{"compound": "orthorhombic TlIn₂GaSe₄", "space_group": "I222, #23", "method": "r²SCAN", "energy of formation [eV per atom]": -0.63}
{"compound": "tetragonal CuGa₃As₂Te₂", "space_group": "P4̄m2, #115", "method": "r²SCAN", "energy of formation [eV per atom]": -0.38}
{"compound": "Cr3FeAs4", "space_group": "P2/m", "method": "r²SCAN", "energy of formation [eV per atom]": -0.30}
{"compound": "triclinic Mo₉Ni₇P₆", "space_group": "P1̄, #2", "method": "r²SCAN", "energy of formation [eV per atom]": -0.46}
{"compound": "hexagonal Zr₆NiGa₂", "space_group": "P6̄2m, #189", "method": "r²SCAN", "energy of formation [eV per atom]": -0.44}
{"compound": "α-Ti₃AlC₂", "method": "r²SCAN", "energy of formation [eV per atom]": -0.88}
{"compound": "hexagonal Ti₃Ni₂Zn₃", "space_group": "P6̄2m, #189", "method": "r²SCAN", "energy of formation [eV per atom]": -0.31}
{"compound": "Ruddlesden-Popper Ba₂ZrO₄", "space_group": "I4/mmm, #139", "method": "r²SCAN", "energy of formation [eV per atom]": -3.38}
{"compound": "rhombohedral Fe₃Co₃Si₂", "space_group": "R3m, #160", "method": "r²SCAN", "energy of formation [eV per atom]": -0.38}
{"compound": "MAX-phase Ti₂GaC", "method": "r²SCAN", "energy of formation [eV per atom]": -0.85}
{"compound": "cubic ordered GaSb₀.₂₅As₀.₇₅", "space_group": "P4̄3m, #215", "method": "r2SCAN+rVV10", "energy of formation [eV per atom]": -0.35}
{"compound": "tetragonal Y₄TaN₅", "space_group": "I4, #79", "method": "r²SCAN", "energy of formation [eV per atom]": -1.78}
{"compound": "trigonal Cd₃Te₂S", "space_group": "P3m1, #156", "method": "r²SCAN", "energy of formation [eV per atom]": -0.60}
{"compound": "orthorhombic Y₃HgTe₂", "space_group": "Immm, #71", "method": "r2SCAN+rVV10", "energy of formation [eV per atom]": -1.25}
{"compound": "tetragonal Fe₄Pt", "space_group": "I4/m, #87", "method": "r²SCAN", "energy of formation [eV per atom]": -0.17}
{"compound": "hexagonal GaPO₄", "space_group": "P6₂22, #180", "method": "r²SCAN", "energy of formation [eV per atom]": -2.26, "experimental value": "GaPO4 (trigonal, P3121): formation enthalpy -1413 kJ/mol"}